{"formula": "trigonal TaWS₂Se₂", "sg": "P3m1, trigonal", "case": "(0001) biaxial strain, ε∥ = +3%, ε⊥ = 0", "xc": "PBE+D3(BJ)", "average distance from each atom to its closest neighbor [Å]": 2.503, "shortest bond length from S to its first coordination sphere [Å]": 2.450, "longest S–neighbour distance in the first coordination sphere [Å]": 2.473}
{"formula": "monoclinic TiSi₂O₆", "sg": "C2, monoclinic", "case": "+2% [010] uniaxial strain, lateral dimensions fixed", "xc": "DFT-r2SCAN", "average distance from each atom to its closest neighbor [Å]": 1.641, "shortest bond length from Ti to its first coordination sphere [Å]": 1.806, "longest Ti–neighbour distance in the first coordination sphere [Å]": 1.810}
{"formula": "Au4PbSnP4", "sg": "Amm2", "case": "-2.25% biaxial strain in the (001) plane, other dimensions held", "xc": "DFT-PBE", "average distance from each atom to its closest neighbor [Å]": 2.381, "shortest bond length from Pb to its first coordination sphere [Å]": 2.907, "longest Pb–neighbour distance in the first coordination sphere [Å]": 3.289}
{"formula": "monoclinic TiNb₂TaO₈", "sg": "Pm, monoclinic", "case": "(010) biaxial strain, ε∥ = +3.6%, ε⊥ = 0", "xc": "DFT-PBE", "average distance from each atom to its closest neighbor [Å]": 1.985, "shortest bond length from O to its first coordination sphere [Å]": 1.898, "longest O–neighbour distance in the first coordination sphere [Å]": 2.586}